{"formula": "bare Ru(0001)", "case": "reaction Ru(chd)(CO)3 → C9H7O3Ru* + H* (by C-H scission; Ru(chd)(CO)3 = tricarbonyl(1,3-cyclohexadiene)ruthenium) at a full inhibitor layer of trimethoxy(propyl)silane (bound by Si(nPr)(OMe)3 → SiC6H15O3* + ½ H2; 1.9 per nm²), 1.57 nm² cell", "xc": "optB88-vdW//r²SCAN+rVV10", "remark": "not checked against measurements; no path to this product was searched; the inhibitors move aside, over an unknown barrier", "reaction energy (from the separated reactants to the adsorbed products) [eV]": -0.96}
{"formula": "clean Mo(110) surface", "case": "reaction imidazole → N2C3H3* + H* (by N-H scission), slab cell with a surface area of 1.12 nm²", "xc": "RPBE//r²SCAN+rVV10", "remark": "not checked against measurements", "reaction energy (from the separated reactants to the adsorbed products, with the surface annealed) [eV]": -1.38}